Simulation summary

At the DFT (r2SCAN) level, hexagonal Zr₂CrFe₃ (P6₃/mmc, hexagonal) shows a field gradient Vzz (Zr) of -1.97 ×10²¹ V/m², a field gradient's asymmetry (Zr) of 0.00, a quadrupole coupling size (Zr) of 8.40 MHz, a highest NQR line (Zr) of 2.52 MHz, a field gradient Vzz (Cr) of -2.13 ×10²¹ V/m² and a field gradient's asymmetry (Cr) of 0.00.
At the DFT (r2SCAN) level, orthorhombic Sr₄CuIn₃ (Pmm2, orthorhombic) shows a field gradient Vzz (Cu) of -7.14 ×10²¹ V/m², a field gradient's asymmetry (Cu) of 0.58, a quadrupole coupling size (Cu) of 38.0 MHz and a highest NQR line (Cu) of 20.0 MHz.
At the DFT (r2SCAN) level, tetragonal Y₃Fe₄B₄C₃ (I4/mmm, tetragonal) shows a field gradient Vzz (Fe) of 2.30 ×10²¹ V/m² and a field gradient's asymmetry (Fe) of 0.55.
At the DFT (r2SCAN) level, Co2Ni5Cu (Immm) shows a field gradient Vzz (Co) of 3.31 ×10²¹ V/m², a field gradient's asymmetry (Co) of 0.02, a quadrupole coupling size (Co) of 33.6 MHz, a highest NQR line (Co) of 7.21 MHz, a field gradient Vzz (Cu) of -1.34 ×10²¹ V/m² and a field gradient's asymmetry (Cu) of 0.27.